Compound; Space group; Case; Method; Remark; Result
Heusler VNi2Ga; -; (110) surface plane, thickness t = 6.1 Å; HSE; doubtful: it includes the strain energy of another functional's geometry; E_surf 2.1 J/m^2
BaCu2S2; Pnma; neutral Ba vacancy, 40-atom supercell; r²SCAN; -; "average displacement of first-nearest-neighbor atoms away from the defect site -0.126 angstrom; maximum change in position of a host atom 0.873 angstrom"